DFT results

A (110) slab of C1 Hf5 N4 in I4/mmm (d_slab = 9.0 Å) was studied in r²SCAN, where its work function equals 2.1 eV. The (10-10) surface of Nb2NiAl3 in P63/mmc (8.9 Å film) was studied in SOGGA, where its work function equals 4.1 eV. Within r²SCAN, niobium at the titanium position (next to 2 As, 3 Ga and 10 Ti) in As3 Ga3 Ti10 in P-62m (on 1 of 20 sublattice sites) is found to have a substitution energy of 0.4 eV. Within HSE06, a (110) slab of Mg1 Ni2 Ta1 in P4/mmm (d_slab = 8.7 Å) (remark: doubtful: it includes the strain energy of another functional's geometry) is found to have a surface energy of 1.7 J/m². The (010) surface of MgHg4SeTe4 in Imm2 (6.8 Å film) was studied in LDA, where its computed smallest direct gap equals 0.776 eV. Within r2SCAN-L, Ba3 Ca1 Fe2 O9 in P-3m1 is found to have a largest spin moment on one atom of 2.229 μB. Within r²SCAN, Mg2Ga10B3N3P12 in P1 (close pair) is found to have a shortest distance between the two Mg atoms of 3.123 Å. Ca3 Ga4 P8 Sr3 in C2 was studied in r2SCAN+D3(BJ), where its hole mass (harmonic mean over directions) equals 0.349 m_e. Within HSE06, Cd substituting for Zn (4-fold site) in Ca2Zn3GaGe4 in C222 (1 in 9) is found to have a density of states within about 0.4 eV of the Fermi level of 0.182 states/eV per atom. Within BEEF-vdW, a (110) slab of Ge1 Ni2 Si1 Ti2 in Pmc2_1 (d_slab = 9.7 Å) (remark: doubtful: it includes the strain energy of another functional's geometry) is found to have a surface energy of 2.5 J/m². Within HSE06, a (010) slab of Mg1 Sn1 Sr1 in Pnma (d_slab = 7.3 Å) is found to have a computed band gap of 0.2 eV. Cd7 Hg1 S2 Se6 in P3m1 was studied in r²SCAN, where its lattice constant a equals 8.597 Å and its lattice constant c equals 7.010 Å.